First-principles data

At the PBE0-D3(BJ)/SMD//B3LYP-D4 level, silicon nitride Si-N scission by HF2⁻ with NH4⁺ (aqueous, cluster model Si(NH2)2(OH)-N(SiH3)2) (associative mechanism, not the lowest pathway located, 3 additional explicit waters, preformed etchant complex at 1 mol/L) (remark: this method missed its lab check; ωB97M-V's Si-N barriers are far below those from measured etch rates) shows an activation free energy at 25 °C (largest rise from the reactants or any earlier minimum) of 86.0 kJ/mol.
According to DD-RSH-CAM, interstitial Ru in GaAlSb2 (P-4m2) (an ordered alloy) has a r_min(Ru–Al), charge state q = +1 of 2.68 angstrom and a r_min(Ru–Ga), charge state q = 0 of 2.63 angstrom.
At the HSE06-D3(BJ)//r2SCAN+rVV10 level, the reaction NH3(g) + Cl* → NH2* + HCl(g) (exchange with a surface group; the molecule's H atom bonds to the surface group's Cl atom, and the rest of the molecule stays on the surface) at a surface Al atom on AlN(10-10), otherwise clean (H on an adjacent N atom, 1.23 nm² surface cell) (remark: its k-points omit Γ, so the gap may be too wide) shows a calculated thin-slab band gap with surface states for the starting surface of 4.08 eV, a highest occupied level of the slab relative to the vacuum level before the reaction of -6.60 eV, a slab ε_LUMO referenced to the vacuum level (before reaction) of -2.52 eV, a calculated thin-slab Eg at the TS including surface states of 3.75 eV, a calculated E_LUMO − E_HOMO of the thin slab after the step (surface states counted, any volatile product removed) of 3.49 eV and a top of the slab's occupied states referenced to vacuum after the step once any gaseous product has left of -5.68 eV.
According to r2SCAN+rVV10, the etch step *AlF + *O + HF(g) → *AlF-F + *O-H (HF splitting its H-F bond) on α-Al2O3(0001) fluorinated to 5.1 terminal F and 5.1 bridging F per nm² (at a site with one Al that starts bonded to O at 1.78, O at 1.80, O at 1.88, O at 1.92, O at 1.97 and F at 1.89 Å, 1.37 nm² cell) (remark: not checked against measurements; an adsorbed atom ends beneath the surface; other bonds change too) has a ΔE_rxn (separated reactants → product, best site found) of 0.54 eV.
According to HSE06, H_i in the interfacial region of SiO2 on Si(111) (Δz = 0.8 Å into Si from interface 1, 2 Si bonded in the +1 state, 1 Si in the -1 state) (remark: one site in one model; a metastable level; its depth differs with its charge; this method missed its lab check) has an E(0/-1) − EV, with EV of Si of 0.79 eV, an E_CBM(Si) − ε(0/-1) of 0.33 eV, a 0/-1 trap level above the valence band edge of amorphous SiO2 of 4.29 eV and an E_CBM(a-SiO2) − ε(0/-1) of 3.18 eV.
At the ωB97X-D3(BJ) level, the activated complex in the gas-phase protolytic reaction between SiBrI3 and HI that yields SiI4 and HBr (via the spin-singlet route) shows a length of the developing hydrogen–bromine bond of 1.55 angstrom and a Mayer bond order of the forming H-Br bond of 0.66.
At the BEEF-vdW on rev-vdW-DF2 geometries level, an ordered monolayer of the thiol C6HF5S (R-SH → RS* + ½ H2, R = pentafluorophenyl) on bare (110) surface of NiAl (4.33 × 10¹⁴ molecules/cm², 2 per cell) (remark: this kind of calculation missed its lab check; such changes were mostly too negative) shows a coating-induced work function change of 0.24 eV.
According to B2GP-PLYP-D3(BJ)//ωB97X-D3(BJ), the gas-phase ion-pair formation e⁻ + RuH(hfac)(CO)2 → RuH(CO)2⁺ + hfac⁻ + e⁻ (hfac: hexafluoroacetylacetonato) (remark: not checked against measurements) has a thermochemical reaction threshold ΔE(0 K) of 8.40 eV.
At the r²SCAN level, the recoil ejection of Ga from the surface of bare In0.5Ga0.5As(110) (kick along the outward normal to the Ga atom, which has 3 Ga-As bonds to the surface and lies 0.84 Å below the highest atom, 1.46 nm² cell at 0 K) shows a mean d_Ga-As to the surface prior to the kick of 2.43 angstrom, a pre-recoil Bader charge QB of the Ga that receives the kick of 0.64 e and a mean Bader charge on the bonded As neighbors before the kick of -0.67 e.
At the ωB97M-V//ωB97X-D3(BJ) level, the product complex of the gas-phase abstraction Ni(tmeda)Cl2 + Cl → Ni(CH3N(CH2)CH2CH2N(CH3)CH3)Cl2 + HCl (doublet; tmeda: tetramethylethylenediamine) (remark: not checked against measurements; spin-contaminated) shows an enthalpy relative to the separated reactants at 298 K of -110.6 kJ/mol.
At the PBEsol on HSE06 geometries level, a Mg-vacancy complex in diamond (C) (charge -2, spin 1, about D3d symmetry, nucleus: C with 3 C at 1.50 Å and 1 Mg at 2.07 Å, with the most spin, mean of 6 alike) shows a ¹³C isotropic hyperfine parameter a_iso of 37.8 MHz, an axial component b of the carbon-13 hyperfine tensor (A∥ = a + 2b) of 13.0 MHz and a net spin within the atom's Voronoi cell of 0.230 electrons.
At the B2GP-PLYP-D3(BJ)//ωB97X-D3(BJ) level, the gas-phase dissociative electron attachment e⁻ + PH(NEt2)2 → PH(NEt2)⁻ + NEt2 (remark: not checked against measurements) shows a thermochemical reaction threshold ΔE(0 K) of 2.12 eV.
At the LAK on r2SCAN geometries level, an O atom (bonded to 1 In and 2 Ga at 1.83 to 2.24 Å) in a-InGaZnO (In:Ga:Zn = 1:2:1) (pristine structure from quench run 8) (remark: such values missed their lab check; a learned potential made the glass) shows an oxygen-17 quadrupolar coupling C_Q of 5.00 MHz.
According to PBEsol ΔSCF on r2SCAN+rVV10 geometries, a Cl atom (bonded to 3 Pt of the surface) of the adsorbed product of the step AlCl3 → AlCl2* + Cl* on adsorbate-free Pt (111) facet (adsorbate coverage of 0.94 per nm²) (remark: not checked against measurements; the program warned about the relaxation's electronic state; the product may have lower forms) has a Cl 2p3/2 binding energy shift relative to Cl bonded to Al in gas-phase AlCl3 (work function of the adsorbate-free surface added) of -2.01 eV.
According to r2SCAN+rVV10, SiH2I2 adsorbed on bare hexagonal La2O3(0001) (coverage 0.83 per nm², intact) (remark: at best metastable, as a reacted form is lower in r2SCAN+rVV10) has a net charge of the adsorbed species by Bader partitioning of 0.05 e and an adsorption-induced vacuum level shift of 1.73 eV.
According to r2SCAN+rVV10, polar orthorhombic (Pca21) Hf0.5Zr0.5O2 with Y on 12.5% of the cation sites and compensating vacancies on 3.12% of the O sites (clamped to the polar phase's (001) plane at 0% biaxial strain, in its own lowest orientation, one quasi-random Hf14Zr14Y4O62 cell) has an ECN of Y of 6.8, a mean bond length at Y sites of 2.287 angstrom, an ECN of Hf of 6.5, a mean bond length at Hf sites of 2.121 angstrom, an ECN of Zr of 6.6 and a mean bond length at Zr sites of 2.143 angstrom.